DFT results

a-InZnO (In:Zn = 1:2), H atom (of a hydroxyl; nearest O at 0.992 and 1.70 Å; its O has In at 2.11 Å (which has 4 O), In at 2.18 Å (6 O)) at an O vacancy holding two H (charge +2; as one H on metal and a hydroxyl; the missing O was bonded to 2 In and 2 Zn; nearest metals Zn at 1.9 Å, In at 2.0 Å, In at 2.3 Å, Zn at 3.0 Å and Zn at 3.5 Å) by HSE06 on r²SCAN geometries (remark: such values missed their lab check, which had only other elements; a learned potential made the glass) → quadrupole coupling C_Q of ²H 0.212 MHz, field-gradient asymmetry η 0.07
gas-phase reaction Cr(guan)3 → Cr(guan)2 + guan, guan: N,N'-diisopropyl-2-dimethylamidoguanidinato by ωB97M-V//PBE0-D3(BJ) (remark: not checked against measurements) → bond dissociation enthalpy at 298 K 264.0 kJ/mol, Gibbs energy of reaction at 298 K and 1 bar 188 kJ/mol, Gibbs energy of reaction at 500 K and 1 bar 137 kJ/mol, Gibbs energy of reaction at 700 K and 1 bar 88 kJ/mol
Mo(NH)Br3*-to-Mo(HBr)NBr2* conversion on Mo/N-terminated beta-Mo2N(001) by harmonic transition-state theory on RPBE//rev-vdW-DF2 (remark: a bond is so stretched that an adsorbate may be little more than its pieces; the program warned about an electronic state) → log10 of the backward rate constant in s⁻¹ (300 °C) 11.6
SiH3CH2CHCH2 adsorbed on Ni/Si-terminated NiSi(111) by RPBE//rev-vdW-DF2 (remark: the same calculation in rev-vdW-DF2 missed its lab check on binding energies; some starts fell apart, so it may be short-lived) → harmonic free energy of adsorption at 10 Pa (200 °C) 0.69 eV, harmonic free energy of adsorption at 10 Pa (300 °C) 0.98 eV, harmonic free energy of adsorption at 10 Pa (400 °C) 1.27 eV
amorphous In-Ga-Zn-O (In:Ga:Zn = 2:1:2), In atom (bonded to 5 O at 2.04 to 2.37 Å), quenched sample no. 4, free of defects by r²SCAN with semicore states (remark: such values missed their lab check, which had only other elements; a learned potential made the glass) → quadrupole coupling C_Q of ¹¹⁵In -143 MHz
amorphous Si3N4 with surface densities of 4.3 NH2 and 4.3 NH per nm², reaction [C4H7O2]* + HfCp(NMe2)3 → NMe2* + [C4H7O2]Hf(C5H5)(NMe2)2 (HfCp(NMe2)3 = (cyclopentadienyl)tris(dimethylamido)hafnium) at a full inhibitor layer of butanoic acid (bound by nPrCOOH + NH2* → C4H7O2* + NH3; 4.3 per nm²), 1.16 nm² slab cell, gas phase at 10 Pa by transition-state theory on rev-vdW-DF2//r²SCAN+rVV10 (remark: not checked against measurements; from a constrained structure, not a true saddle; its edge-sharing tetrahedra may be unusually reactive; one patch of a glass that a learned potential made; the slab has a lower form; with estimated vibrations) → log10 of the rate constant of the reaction from the adsorbed state in s⁻¹ (250 °C) -55.0
epsilon-dititanium nitride, cell and coordinates from the r²SCAN meta-GGA by HSE06 + Boltzmann transport with a constant mean free path (remark: the same calculation in r2SCAN missed its lab check; so anisotropic that a polycrystal's value can lie far from the mean) → ordinary weak-field Hall coefficient at 295 K (negative if electron-like) (field along a) -2.53 ×10⁻¹⁰ m³/C, ordinary weak-field Hall coefficient at 295 K (negative if electron-like) (field along c) 13.0 ×10⁻¹⁰ m³/C, ordinary weak-field Hall coefficient at 295 K (negative if electron-like) (averaged over directions) 2.65 ×10⁻¹⁰ m³/C
polar orthorhombic (Pca21) Hf0.5Zr0.5O2 with Ge on 6.25% of the cation sites, (001) film at -1% biaxial strain, one quasi-random Hf15Zr15Ge2O64 cell by r²SCAN+rVV10 (remark: not checked against measurements) → lattice constant a 5.225 Å, lattice constant b 4.968 Å, lattice constant c 5.081 Å
the gas-phase dissociation Al(CH2SiMe3)Cl2⁻ → Al(CH2SiMe3)Cl⁻ + Cl by ωB97M-V//ωB97X-D3(BJ) (remark: not checked against measurements) → dissociation energy at 0 K 4.24 eV
gas-phase reaction Hf(NEt2)(OMe)3 → Hf(OMe)3 + NEt2 by ωB97M(2)//PBE0-D3(BJ) (remark: not checked against measurements) → bond dissociation enthalpy at 298 K 375.9 kJ/mol
interstitial H atom close to the interface of amorphous HfO2 with single-layer MoS2, d = 5.9 Å from interface 2 into a-HfO2, bonding: 1 O (q = +1), 2 Hf (q = -1) by HSE06+D3(BJ) (remark: one site in one model; one charge is only metastable; not converged with the cell's size; this method missed its lab check) → transition level above valence band of monolayer MoS2 (+1/-1) 3.26 eV, transition level below conduction band of monolayer MoS2 (+1/-1) -1.14 eV, transition level above valence band of amorphous HfO2 (+1/-1) 4.13 eV, transition level below conduction band of amorphous HfO2 (+1/-1) 1.43 eV
a-InGaO (In:Ga = 1:5), O atom (bonded to 1 In and 2 Ga; 3.41 Å from the defect) at interstitial H (charge -1; as a hydroxyl; nearest metals Ga at 2.6 Å, Ga at 2.6 Å, In at 2.8 Å, Ga at 3.1 Å and Ga at 3.1 Å) by HSE06 on r²SCAN geometries (remark: such values missed their lab check; a learned potential made the glass; metals trap two of the electrons, and in HSE06 such forms are almost never as stable as charge +1) → quadrupole coupling C_Q of ¹⁷O 5.09 MHz
hexagonal HfAuGa (P-6m2), cell and coordinates from the r²SCAN meta-GGA by r²SCAN + Boltzmann transport with a constant relaxation time (remark: this method missed its lab check on Hall coefficients for a constant mean free path; the mean Hall coefficient's sign depends on the scattering that is assumed) → ordinary weak-field Hall coefficient at 295 K (negative if electron-like) (field along a) 17.7 ×10⁻¹⁰ m³/C, ordinary weak-field Hall coefficient at 295 K (negative if electron-like) (field along c) 42.8 ×10⁻¹⁰ m³/C, ordinary weak-field Hall coefficient at 295 K (negative if electron-like) (averaged over directions) 26.1 ×10⁻¹⁰ m³/C
GaN(10-10) passivated with one NH2 group per top-layer Ga and one H atom per top-layer N, reaction N-GaMe2* + NH2 → N-GaMe(CH2)* + NH3 (hydrogen abstraction by a radical; following N-H* + GaMe3 → N-GaMe2* + CH4; the grafted Ga is bonded to one N and one NH2 of the surface), A_cell = 0.99 nm² by transition-state theory on r²SCAN+rVV10 (remark: not checked against measurements) → log10 of the rate of crossing the barrier in s⁻¹ (from the gas at 1 Torr, per free site, 100 °C) 3.7, log10 of the rate of crossing the barrier in s⁻¹ (from the gas at 1 Torr, per free site, 200 °C) 3.5, log10 of the rate of crossing the barrier in s⁻¹ (from the gas at 1 Torr, per free site, 300 °C) 3.4, log10 of the rate of crossing the barrier in s⁻¹ (from the gas at 1 Torr, per free site, 400 °C) 3.3, log10 of the rate constant of crossing the barrier in s⁻¹ (from the adsorbed state, 100 °C) 9.3, log10 of the rate constant of crossing the barrier in s⁻¹ (from the adsorbed state, 200 °C) 9.6
ZnO:Sr (8.33 cat%), layered hexagonal structure with the layers fixed flat, 0 GPa, Zn44Sr4O48 quasirandom supercell, single configuration by r2SCAN (remark: not checked against measurements) → energy relative to the wurtzite phase 127.7 meV per formula unit
Σ55 (756)[11-2] symmetric tilt grain boundary in bcc Ta by PBEsol with spin–orbit coupling + Landauer transport (remark: the same calculation in r2SCAN missed its lab check) → specific resistance 0.571 fΩ m², mean electron reflection probability 50.1 %, Landauer conductance per area 0.8773 ×10¹⁵ S/m²